formula; symmetry; theory; ΔHf [eV atom⁻¹]; lab value
Nb6GeC3; P21/m; r2SCAN; -0.50; -
LaAsTe; Pnma; rev-vdW-DF2; -1.34; -
Li2HfAs2; P-3m1; r²SCAN+rVV10; -0.98; -
MnC6H2O4N2·2H2O; P-1; r2SCAN; -0.73; -
Sr7Pd5; C2/m; r2SCAN; -0.47; -
V3P; P42/n; r2SCAN; -0.74; -
Pb4Os6O19; I23; r2SCAN; -1.22; -
NaInCl4; P2/c; r²SCAN+rVV10; -1.67; -
Zn2AuAlS4; I-42m; HSE06; -0.84; -
SrMgFe(PO4)2; P-1; r²SCAN+U; -2.78; -
AgCuInGaTe4; I-4; HSEsol; -0.39; -
RhV2Se4; C2/m; r2SCAN; -0.82; -
Ca2ZnGe3; P6/mmm; r2SCAN; -0.52; -
ZnPt3O6; Cmmm; r²SCAN+rVV10; -0.89; -
ZnBeGe2N4; Pc; r²SCAN+rVV10; -0.59; -
pyrochlore Pr2Zr2O7; -; r²SCANh; -3.77; -
CaB2C6; P6/mmm; r²SCAN+rVV10; -0.21; -
4H-SiC; P63mc; r2SCAN; -0.29; formation enthalpy = -66.6 kJ/mol, or -0.345 eV/atom (4H)
RbH3P2O6; P-1; r²SCAN+rVV10; -1.83; -
Sc3InS6; R3; r2SCAN; -1.79; -
cubic K2SiH6; Fm-3m; r²SCAN+rVV10; -0.27; -
LiYW2O8; P2/c; r2SCAN; -2.75; -
TcAlSi; I4mm; r2SCAN; -0.67; -
Sr2ScSbO6; P21/c; HSE06; -2.78; -